gaseous SnCl(OMe) (name: chloro(methoxo)tin) was studied in G0W0@ωB97X-D3(BJ)//ωB97X-D3(BJ) (remark: not checked against measurements), where its binding energy of the occupied level numbered 8 from the HOMO, degenerate sets counted once equals 22.0 eV, its binding energy of the occupied level numbered 9 from the HOMO, degenerate sets counted once equals 24.1 eV and its binding energy of the occupied level numbered 10 from the HOMO, degenerate sets counted once equals 30.1 eV.